Simulation summary

When a neutral Ga-on-Al antisite in InGa4AlAs6 (Pm) (48-atom cell, from the pure elements) is calculated with PET-MAD-S 1.6+D3(BJ) (machine-learned potential), the defect formation enthalpy ΔHf is 0.31 eV.